1. amorphous In-Ga-Zn-O (In:Ga:Zn = 2:3:1), O atom (bonded to 2 In, 1 Ga and 1 Zn; 3.08 Å from the defect) at an O vacancy (charge 0; the missing O was bonded to 1 In and 2 Ga; nearest metals In at 1.6 Å, Ga at 1.8 Å, Ga at 2.1 Å, In at 2.9 Å and In at 3.6 Å): r2SCAN (remark: such values missed their lab check; a learned potential made the glass; the sign means little, as η is near 1) quadrupole coupling C_Q of ¹⁷O 2.25 MHz, field-gradient asymmetry η 0.95
2. amorphous In-Ga-Zn-O (In:Ga:Zn = 3:2:1), O atom (bonded to 1 In, 1 Ga and 1 Zn at 1.84 to 2.06 Å), defect-free, quenched sample 8: LAK on r2SCAN geometries (remark: such values missed their lab check; a learned potential made the glass) quadrupole coupling C_Q of ¹⁷O -3.02 MHz
3. a-In-Zn-O (cation ratio In:Zn = 1:3), O atom (bonded to 1 In and 3 Zn; 3.31 Å from the defect) at two interstitial H from a split H2 (charge 0; as one H on metal and a hydroxyl; the metals nearest to either H are Zn at 1.6 Å, Zn at 1.7 Å, Zn at 2.5 Å, Zn at 2.5 Å and In at 2.7 Å): LAK on r2SCAN geometries (remark: such values missed their lab check; a learned potential made the glass; includes a lasting rearrangement of the glass) quadrupole coupling C_Q of ¹⁷O 2.70 MHz
4. amorphous In-Ga-Zn-O (In:Ga:Zn = 2:1:3), O atom (bonded to 3 In and 1 Zn at 1.99 to 2.21 Å) (the higher in coupling of 2 such), defect-free, quenched sample 5: r2SCAN with semicore states (remark: such values missed their lab check; a learned potential made the glass) quadrupole coupling C_Q of ¹⁷O 0.82 MHz
5. a-In-Ga-O (cation ratio In:Ga = 2:1), O atom (bonded to 4 In at 2.13 to 2.25 Å), defect-free, quenched sample 5: LAK on r2SCAN geometries (remark: such values missed their lab check; a learned potential made the glass) quadrupole coupling C_Q of ¹⁷O -1.69 MHz
6. amorphous In-Ga-Zn-O (In:Ga:Zn = 1:4:1), O atom (bonded to 2 Ga and 1 Zn at 1.84 to 2.04 Å), defect-free, quenched sample 6: r2SCAN with semicore states (remark: such values missed their lab check; a learned potential made the glass) quadrupole coupling C_Q of ¹⁷O 4.18 MHz
7. a-In-Ga-O (cation ratio In:Ga = 3:1), O atom (neighbours In at 2.12 Å (which has 5 O), In at 2.12 Å (6 O), In at 2.18 Å (5 O); 2.54 Å from the defect) at an O vacancy holding one H (charge +1; as H on metal; the missing O was bonded to 3 In and 1 Ga; nearest metals Ga at 2.0 Å, In at 2.1 Å, In at 2.2 Å, In at 2.4 Å and In at 3.6 Å): HSE06 on r2SCAN geometries (remark: such values missed their lab check; a learned potential made the glass) quadrupole coupling C_Q of ¹⁷O 5.37 MHz, field-gradient asymmetry η 0.78
8. amorphous In-Ga-Zn-O (In:Ga:Zn = 10:1:1), O atom (bonded to 3 In at 2.06 to 2.11 Å), defect-free, quenched sample 5: r2SCAN with semicore states (remark: such values missed their lab check; a learned potential made the glass) quadrupole coupling C_Q of ¹⁷O 4.00 MHz
9. amorphous Ga-Zn oxide (Ga:Zn = 1:1), O atom (bonded to 1 Ga and 3 Zn; to 1 Ga and 2 Zn without the defect; 3.09 Å from the defect) at interstitial H (charge -1; as H on metal; nearest metals Zn at 1.7 Å, Ga at 1.8 Å, Zn at 3.1 Å, Zn at 3.2 Å and Ga at 3.2 Å): HSE06 on r2SCAN geometries (remark: such values missed their lab check; a learned potential made the glass; usually not the lowest form at this charge) quadrupole coupling C_Q of ¹⁷O -4.02 MHz
10. a-Ga2O3, O atom (bonded to 3 Ga; 3.96 Å from the defect) at interstitial H (charge +1; as a hydroxyl; nearest metals Ga at 2.4 Å, Ga at 2.4 Å, Ga at 2.5 Å, Ga at 2.5 Å and Ga at 2.6 Å): r2SCAN (remark: such values missed their lab check; a learned potential made the glass) quadrupole coupling C_Q of ¹⁷O 6.45 MHz, field-gradient asymmetry η 0.33
11. a-In-Ga-O (cation ratio In:Ga = 1:1), O atom (of a hydroxyl; neighbours Ga at 2.12 Å (which has 4 O), In at 2.15 Å (6 O), In at 2.24 Å (6 O); H at 0.978 Å; 0.98 Å from the defect) at an O vacancy holding two H (charge +2; as one H on metal and a hydroxyl; the missing O was bonded to 2 In and 2 Ga; nearest metals Ga at 2.0 Å, In at 2.3 Å, Ga at 2.3 Å, In at 3.0 Å and In at 3.3 Å): HSE06 on r2SCAN geometries (remark: such values missed their lab check; a learned potential made the glass) quadrupole coupling C_Q of ¹⁷O -5.26 MHz, field-gradient asymmetry η 0.51
12. melt-quenched amorphous InGaZnO4 (quench rate 270 K/ps), O atom (neighbours Zn at 1.94 Å (which has 4 O), Zn at 2.05 Å (4 O), In at 2.07 Å (5 O), Zn at 2.13 Å (4 O); 1.94 Å from the defect) at an O vacancy (charge +2; the missing O was bonded to 1 In, 1 Ga and 1 Zn; nearest metals Zn at 1.9 Å, In at 2.2 Å, Zn at 2.5 Å, Ga at 3.1 Å and Zn at 3.4 Å): HSE06 on r2SCAN geometries (remark: such values missed their lab check; a learned potential made the glass; includes a lasting rearrangement of the glass; the sign means little, as η is near 1) quadrupole coupling C_Q of ¹⁷O 3.23 MHz, field-gradient asymmetry η 0.94
13. a-In-Zn-O (cation ratio In:Zn = 2:1), O atom (bonded to 3 In; to 3 In and 1 Zn without the defect; 3.07 Å from the defect) at an O vacancy holding two H (charge 0; as two H on metals; the missing O was bonded to 2 In and 2 Zn; nearest metals Zn at 2.1 Å, In at 2.3 Å, In at 2.5 Å, In at 3.0 Å and Zn at 3.3 Å): HSE06 on r2SCAN geometries (remark: such values missed their lab check; a learned potential made the glass; includes a lasting rearrangement of the glass) quadrupole coupling C_Q of ¹⁷O 5.53 MHz
14. amorphous In-Ga-Zn-O (In:Ga:Zn = 2:1:1), O atom (bonded to 2 In and 1 Ga; to 3 In and 1 Ga without the defect; 3.26 Å from the defect) at an O vacancy holding one H (charge -1; as H on metal; the missing O was bonded to 1 In, 2 Ga and 1 Zn; nearest metals Ga at 1.6 Å, Ga at 1.6 Å, Zn at 2.1 Å, In at 2.1 Å and In at 3.7 Å): HSE06 on r2SCAN geometries (remark: such values missed their lab check; a learned potential made the glass; it may ionize in a larger cell; metals trap two of the electrons, and in HSE06 such forms are almost never as stable as charge +1) quadrupole coupling C_Q of ¹⁷O 3.92 MHz
15. a-In-Ga-O (cation ratio In:Ga = 1:2), O atom (bonded to 1 In and 2 Ga; 3.35 Å from the defect) at interstitial H (charge -1; as H on metal; nearest metals Ga at 1.6 Å, Ga at 2.0 Å, Ga at 2.9 Å, Ga at 3.0 Å and In at 3.1 Å): LAK on r2SCAN geometries (remark: such values missed their lab check; a learned potential made the glass; usually not the lowest form at this charge) quadrupole coupling C_Q of ¹⁷O 4.98 MHz
16. a-Ga-Zn-O (cation ratio Ga:Zn = 1:2), O atom (bonded to 1 Ga and 3 Zn at 1.88 to 2.22 Å), defect-free, quenched sample 6: r2SCAN with semicore states (remark: such values missed their lab check; a learned potential made the glass) quadrupole coupling C_Q of ¹⁷O -2.64 MHz
17. amorphous In-Ga-Zn-O (In:Ga:Zn = 5:1:6), O atom (bonded to 2 In and 1 Zn; to 2 In and 2 Zn without the defect; 2.60 Å from the defect) at interstitial H (charge -1; as H on metal; nearest metals Zn at 1.6 Å, In at 2.0 Å, Zn at 2.4 Å, Zn at 2.6 Å and Zn at 3.2 Å): r2SCAN (remark: such values missed their lab check; a learned potential made the glass; usually not the lowest form at this charge; includes a lasting rearrangement of the glass) quadrupole coupling C_Q of ¹⁷O 3.96 MHz, field-gradient asymmetry η 0.83
18. amorphous In-Ga-Zn-O (In:Ga:Zn = 1:1:4), O atom (bonded to 2 In and 2 Zn; 3.87 Å from the defect) at interstitial H (charge -1; as H on metal; nearest metals In at 1.8 Å, In at 2.1 Å, Zn at 2.2 Å, Zn at 2.4 Å and Zn at 3.2 Å): r2SCAN (remark: such values missed their lab check; a learned potential made the glass; usually not the lowest form at this charge) quadrupole coupling C_Q of ¹⁷O 2.84 MHz, field-gradient asymmetry η 0.40
19. amorphous In-Ga-Zn-O (In:Ga:Zn = 4:1:1), O atom (bonded to 3 In and 1 Zn; 3.15 Å from the defect) at interstitial H (charge -1; as a hydroxyl; nearest metals Zn at 2.3 Å, In at 2.6 Å, In at 2.6 Å, Zn at 2.9 Å and In at 3.0 Å): LAK on r2SCAN geometries (remark: such values missed their lab check; a learned potential made the glass; it may ionize in a larger cell; metals trap two of the electrons, and in HSE06 such forms are almost never as stable as charge +1) quadrupole coupling C_Q of ¹⁷O -2.10 MHz
20. a-Ga-Zn-O (cation ratio Ga:Zn = 5:1), O atom (bonded to 3 Ga; 2.99 Å from the defect) at interstitial H (charge -1; as a hydroxyl; nearest metals Ga at 2.4 Å, Ga at 2.6 Å, Zn at 2.6 Å, Ga at 2.7 Å and Zn at 2.9 Å): LAK on r2SCAN geometries (remark: such values missed their lab check; a learned potential made the glass; metals trap two of the electrons; includes a lasting rearrangement of the glass) quadrupole coupling C_Q of ¹⁷O 5.74 MHz
21. amorphous In-Ga-Zn-O (In:Ga:Zn = 1:3:6), O atom (bonded to 1 Ga and 3 Zn; 3.63 Å from the defect) at an O vacancy (charge 0; the missing O was bonded to 1 Ga and 3 Zn; nearest metals Zn at 1.5 Å, Ga at 2.2 Å, Zn at 2.4 Å, Zn at 2.6 Å and Ga at 3.1 Å): r2SCAN (remark: such values missed their lab check; a learned potential made the glass; it may ionize in a larger cell) quadrupole coupling C_Q of ¹⁷O 2.33 MHz, field-gradient asymmetry η 0.59
22. amorphous In-Ga-Zn-O (In:Ga:Zn = 3:1:1), O atom (bonded to 2 In and 2 Ga; to 2 In and 1 Ga without the defect; 2.86 Å from the defect) at interstitial H (charge -1; as H on metal; nearest metals Zn at 1.6 Å, In at 1.9 Å, In at 3.0 Å, In at 3.4 Å and In at 3.5 Å): LAK on r2SCAN geometries (remark: such values missed their lab check; a learned potential made the glass; usually not the lowest form at this charge) quadrupole coupling C_Q of ¹⁷O 3.01 MHz
23. a-In-Ga-O (cation ratio In:Ga = 1:5), O atom (bonded to 4 Ga; to 3 Ga without the defect; 3.79 Å from the defect) at interstitial H (charge -1; as a hydroxyl; nearest metals Ga at 2.5 Å, In at 2.7 Å, Ga at 2.7 Å, Ga at 2.9 Å and Ga at 2.9 Å): HSE06 on r2SCAN geometries (remark: such values missed their lab check; a learned potential made the glass; metals trap two of the electrons, and in HSE06 such forms are almost never as stable as charge +1) quadrupole coupling C_Q of ¹⁷O 3.96 MHz
24. a-In-Zn-O (cation ratio In:Zn = 5:1), O atom (bonded to 3 In and 1 Zn at 1.99 to 2.37 Å) (the lower in coupling of 2 such), defect-free, quenched sample 6: LAK on r2SCAN geometries (remark: such values missed their lab check; a learned potential made the glass) quadrupole coupling C_Q of ¹⁷O -2.44 MHz
25. a-Ga-Zn-O (cation ratio Ga:Zn = 1:5), O atom (bonded to 4 Zn; 1.88 Å from the defect) at an O vacancy (charge +2; the missing O was bonded to 4 Zn; nearest metals Zn at 1.6 Å, Zn at 1.9 Å, Zn at 2.2 Å, Zn at 2.5 Å and Zn at 3.1 Å): r2SCAN (remark: such values missed their lab check; a learned potential made the glass; includes a lasting rearrangement of the glass) quadrupole coupling C_Q of ¹⁷O 3.24 MHz, field-gradient asymmetry η 0.68
26. a-Ga-Zn-O (cation ratio Ga:Zn = 2:1), O atom (bonded to 2 Ga and 1 Zn; 3.01 Å from the defect) at an O vacancy (charge +2; the missing O was bonded to 2 Ga and 1 Zn; nearest metals Zn at 1.9 Å, Ga at 2.5 Å, Ga at 2.8 Å, Ga at 2.8 Å and Ga at 3.2 Å): LAK on r2SCAN geometries (remark: such values missed their lab check; a learned potential made the glass) quadrupole coupling C_Q of ¹⁷O 5.34 MHz
27. amorphous In-Zn oxide (In:Zn = 1:2), O atom (bonded to 1 In and 2 Zn; 2.96 Å from the defect) at an O vacancy holding one H (charge +1; as H on metal; the missing O was bonded to 2 In and 2 Zn; nearest metals Zn at 1.9 Å, In at 2.3 Å, Zn at 2.6 Å, In at 2.7 Å and Zn at 3.1 Å): r2SCAN (remark: such values missed their lab check; a learned potential made the glass) quadrupole coupling C_Q of ¹⁷O 3.42 MHz, field-gradient asymmetry η 0.47
28. amorphous In-Zn oxide (In:Zn = 1:1), O atom (bonded to 1 In and 3 Zn; to 2 In and 2 Zn without the defect; 1.99 Å from the defect) at an O vacancy holding one H (charge -1; as H on metal; the missing O was bonded to 1 In and 2 Zn; nearest metals Zn at 1.7 Å, Zn at 1.9 Å, In at 2.1 Å, Zn at 3.3 Å and Zn at 3.5 Å): LAK on r2SCAN geometries (remark: such values missed their lab check; a learned potential made the glass; it may ionize in a larger cell; metals trap two of the electrons, and in HSE06 such forms are almost never as stable as charge +1) quadrupole coupling C_Q of ¹⁷O 3.53 MHz